First-principles data

α-molybdenum ditelluride, interstitial Na (Na$_{\mathrm{i}}$)
functional: HSE06
minimum Na–Te interatomic distance in charge state +1: 2.85 Å
minimum Na–Te interatomic distance in charge state 0: 2.84 Å